DFT results

Formula; Space group; lab value; Method; Result
AlPSe4; I-4; -; MACE-MPA-0 (machine-learned potential); "C44 15.72 GPa; Poisson's ratio from the Hill-averaged bulk and shear moduli 0.250; aggregate compressional wave velocity V_P 2.967 km/s; speed of sound (shear waves, polycrystal) 1.712 km/s; Debye temperature derived from elastic moduli 186.2 K"
MgZn2Se3; P-3m1; -; MACE-MPA-0 (machine-learned potential); "C44 33.43 GPa; Poisson's ratio from the Hill-averaged bulk and shear moduli 0.278; aggregate compressional wave velocity V_P 4.581 km/s; speed of sound (shear waves, polycrystal) 2.539 km/s; Debye temperature derived from elastic moduli 311.4 K"
tetragonal Ta2NbIr; P4/mmm, No. 123; -; PET-OMat-S (machine-learned potential); "C44 65.52 GPa; Poisson's ratio from the Hill-averaged bulk and shear moduli 0.347; aggregate compressional wave velocity V_P 4.539 km/s; speed of sound (shear waves, polycrystal) 2.197 km/s; Debye temperature derived from elastic moduli 285.2 K"
cubic Zn6HfO8; Fm-3m, No. 225; -; DFT-PBEsol; "C44 71.48 GPa; Poisson's ratio from the Hill-averaged bulk and shear moduli 0.335; aggregate compressional wave velocity V_P 5.561 km/s; speed of sound (shear waves, polycrystal) 2.768 km/s; Debye temperature derived from elastic moduli 420.5 K"
CaAl2Ge2O8; P-3; -; PET-OMat-S (machine-learned potential); "C44 30.32 GPa; Poisson's ratio from the Hill-averaged bulk and shear moduli 0.306; aggregate compressional wave velocity V_P 6.554 km/s; speed of sound (shear waves, polycrystal) 3.468 km/s; Debye temperature derived from elastic moduli 476.9 K"
HgAl2Te4; I-4; -; PET-OMAD-S (machine-learned potential); "C44 25.96 GPa; Poisson's ratio from the Hill-averaged bulk and shear moduli 0.246; aggregate compressional wave velocity V_P 3.012 km/s; speed of sound (shear waves, polycrystal) 1.748 km/s; Debye temperature derived from elastic moduli 182.7 K"
tetragonal Ca4AsSe2Cl; I4/mmm, No. 139; -; PET-MAD-S 1.6 (machine-learned potential); "C44 25.52 GPa; Poisson's ratio from the Hill-averaged bulk and shear moduli 0.213; aggregate compressional wave velocity V_P 5.008 km/s; speed of sound (shear waves, polycrystal) 3.023 km/s; Debye temperature derived from elastic moduli 335.1 K"
tetragonal Sc2PdCu; P4/mmm, No. 123; -; MACE-MPA-0 (machine-learned potential); "C44 42.09 GPa; Poisson's ratio from the Hill-averaged bulk and shear moduli 0.308; aggregate compressional wave velocity V_P 4.803 km/s; speed of sound (shear waves, polycrystal) 2.527 km/s; Debye temperature derived from elastic moduli 322.7 K"
rhombohedral SrAgIn2; R3m, No. 160; -; PET-OMAD-S (machine-learned potential); "C44 19.62 GPa; Poisson's ratio from the Hill-averaged bulk and shear moduli 0.277; aggregate compressional wave velocity V_P 3.231 km/s; speed of sound (shear waves, polycrystal) 1.795 km/s; Debye temperature derived from elastic moduli 197.0 K"
rhombohedral SrAl2P2; R-3m, No. 166; -; DFT-PBEsol; "C44 42.13 GPa; Poisson's ratio from the Hill-averaged bulk and shear moduli 0.235; aggregate compressional wave velocity V_P 6.441 km/s; speed of sound (shear waves, polycrystal) 3.793 km/s; Debye temperature derived from elastic moduli 444.1 K"
Mn2CoGa; P4mm; -; MACE-MPA-0 (machine-learned potential); "C44 124.2 GPa; Poisson's ratio from the Hill-averaged bulk and shear moduli 0.211; aggregate compressional wave velocity V_P 4.963 km/s; speed of sound (shear waves, polycrystal) 3.003 km/s; Debye temperature derived from elastic moduli 434.4 K"
rhombohedral InSiTe3; R-3, No. 148; -; DFT (LDA); "C44 8.69 GPa; max. Γ phonon freq. (computed cell) 484.1 1/cm; Poisson's ratio from the Hill-averaged bulk and shear moduli 0.269"
tetragonal PtNiCu2; P4/mmm, No. 123; -; EAM (force field); "C44 87.36 GPa; Poisson's ratio from the Hill-averaged bulk and shear moduli 0.352; aggregate compressional wave velocity V_P 4.375 km/s; speed of sound (shear waves, polycrystal) 2.088 km/s; Debye temperature derived from elastic moduli 308.0 K"
tetragonal Sc3ZrCu2; P4/mmm, No. 123; -; PET-OMat-S (machine-learned potential); "C44 51.78 GPa; Poisson's ratio from the Hill-averaged bulk and shear moduli 0.292; aggregate compressional wave velocity V_P 5.034 km/s; speed of sound (shear waves, polycrystal) 2.728 km/s; Debye temperature derived from elastic moduli 337.8 K"
cubic V2MoCr; Fm-3m, No. 225; -; DFT-PBEsol; "C44 44.37 GPa; Poisson's ratio from the Hill-averaged bulk and shear moduli 0.370; aggregate compressional wave velocity V_P 6.419 km/s; speed of sound (shear waves, polycrystal) 2.915 km/s; Debye temperature derived from elastic moduli 416.1 K"
trigonal HfNb2C3; P-3m1, No. 164; -; SevenNet-l3i5 (machine-learned potential); "C44 190.9 GPa; Poisson's ratio from the Hill-averaged bulk and shear moduli 0.246; aggregate compressional wave velocity V_P 7.239 km/s; speed of sound (shear waves, polycrystal) 4.200 km/s; Debye temperature derived from elastic moduli 609.6 K"
tetragonal SrAgAuGe2; I-4m2, No. 119; -; PET-OMat-S (machine-learned potential); "C44 31.74 GPa; Poisson's ratio from the Hill-averaged bulk and shear moduli 0.309; aggregate compressional wave velocity V_P 3.479 km/s; speed of sound (shear waves, polycrystal) 1.829 km/s; Debye temperature derived from elastic moduli 217.0 K"
tetragonal Ti3Pt2Ga; P4/mmm, No. 123; -; PET-OMat-S (machine-learned potential); "C44 100.5 GPa; Poisson's ratio from the Hill-averaged bulk and shear moduli 0.290; aggregate compressional wave velocity V_P 4.914 km/s; speed of sound (shear waves, polycrystal) 2.671 km/s; Debye temperature derived from elastic moduli 355.1 K"
trigonal Hf2Rh; P-3m1, No. 164; Hf2Rh (Ti2Ni type, Fd-3m): Debye temperature 176 K (calorimetric, as-cast, low-temperature specific heat); SevenNet-l3i5 (machine-learned potential); "C44 17.04 GPa; Poisson's ratio from the Hill-averaged bulk and shear moduli 0.444; aggregate compressional wave velocity V_P 3.017 km/s; speed of sound (shear waves, polycrystal) 0.962 km/s; Debye temperature derived from elastic moduli 122.2 K"
CdAl2; Fm-3m; -; HSE12+SOC; "C44 20.85 GPa; Poisson's ratio from the Hill-averaged bulk and shear moduli 0.433"
rhombohedral ScIn3AlN5; R3m, No. 160; -; SevenNet-l3i5 (machine-learned potential); "C44 40.39 GPa; Poisson's ratio from the Hill-averaged bulk and shear moduli 0.334; aggregate compressional wave velocity V_P 6.095 km/s; speed of sound (shear waves, polycrystal) 3.042 km/s; Debye temperature derived from elastic moduli 414.7 K"
rhombohedral Eu3Sn2Se2Te3; R3m, No. 160; -; MACE-MPA-0 (machine-learned potential); "C44 30.95 GPa; Poisson's ratio from the Hill-averaged bulk and shear moduli 0.264; aggregate compressional wave velocity V_P 3.259 km/s; speed of sound (shear waves, polycrystal) 1.845 km/s; Debye temperature derived from elastic moduli 192.1 K"
rhombohedral LaRhF6; R-3, No. 148; -; SevenNet-0 (machine-learned potential); "C44 21.03 GPa; Poisson's ratio from the Hill-averaged bulk and shear moduli 0.161; aggregate compressional wave velocity V_P 2.664 km/s; speed of sound (shear waves, polycrystal) 1.693 km/s; Debye temperature derived from elastic moduli 216.2 K"
rhombohedral Ca2ScTaO6; R-3, No. 148; -; SevenNet-0 (machine-learned potential); "C44 31.57 GPa; Poisson's ratio from the Hill-averaged bulk and shear moduli 0.344"